WC predicts that CsCu2BiCl6 in R-3 has a calculated bandgap energy of 2.0 eV. r2SCAN+rVV10 gives B19 TiAu martensite ((001)-plane biaxial strain: +0.5%) a calculated bandgap energy of 0.0 eV. DFT-HSE06 gives ordered HgSn₀.₅Si₀.₅As₂ in I4̄2m, no. 121 a calculated bandgap energy of 0.0 eV. DSH gives SrLi₂O₂ in I4₁/amd, no. 141 a calculated bandgap energy of 6.4 eV.